Simulation summary

compound & space group & functional & remark & result \\
\hline
trigonal La₂O₃(0001)/orthorhombic BaTiO₃(100) junction & - & r2SCAN+rVV10 & - & W_sep 1.65 J/m²; shortest film–substrate distance 1.91 Å; interfacial dipole -1.40 eV \\
cubic CeO₂(111)/hexagonal BN(0001) junction, lattice match 2 & - & r2SCAN+rVV10 & - & W_sep 0.345 J/m²; shortest film–substrate distance 1.57 Å; interfacial dipole -0.501 eV \\
ZrNbAl6 & Cmmm & r²SCAN & - & shear modulus G 104 GPa; Young's modulus (Y) 243 GPa \\
rutile GeO₂ & - & derived from HSE06 and from an estimate of the branch point (r2SCAN) & - & shifted BPE referenced to the bottom of the conduction band -0.34 eV \\
hexagonal Tl(0001)/hexagonal AlN(0001)A junction & - & r2SCAN+rVV10 & this method failed a lab check: work of separation & W_sep 1.13 J/m² \\
tetragonal LaOF(100)/triclinic HfZrO₄(101) [baddeleyite (-101)] junction & - & r2SCAN+rVV10 & - & W_sep 1.51 J/m²; shortest film–substrate distance 2.02 Å; interfacial dipole -2.04 eV \\
Al(111) contact to single-layer TiS₃ & - & r2SCAN+rVV10 with HSE06 band edges & the sheet didn't stay whole; this method failed a lab check: a barrier's change between two contacts, against spectra & n-type Schottky barrier height 0.167 eV; p-type Schottky barrier height 0.948 eV \\
CaLuThB₃N₆ & P1̄ & HSE06 & - & computed Eg (direct) 3.20 eV; computed band gap in the presence of spin-orbit coupling 3.13 eV \\
cubic TaC(100)/cubic BeSe(110) junction, lattice match 2 & - & r2SCAN+rVV10 & - & shortest film–substrate distance 1.82 Å; interfacial dipole -0.761 eV \\
hexagonal Co(0001)/hexagonal ZnO(0001)B junction, lattice match 2 & - & r2SCAN+rVV10 & - & shortest film–substrate distance 2.00 Å; interfacial dipole -0.169 eV \\
interface of InₓGa₁₋ₓAs (x = 0.9375) with In₀.₂₅Al₀.₇₅As₀.₄₃₇₅Sb₀.₅₆₂₅ on In₀.₆₂₅Al₀.₃₇₅As(001) & - & HSE06 + SOC & - & conduction band offset (second layer relative to the first layer) 1.20 eV; valence band offset (first layer relative to the second layer) -0.114 eV; computed band gap Eg of the first layer 0.341 eV; computed band gap Eg of the second layer 1.43 eV \\
trigonal MgO₂H₂(0001) grown on cubic ZrO₂(111) & - & r2SCAN+rVV10 with HSE06 band edges & - & valence band offset (film relative to the substrate) 1.78 eV; conduction band offset (film relative to the substrate) 3.33 eV \\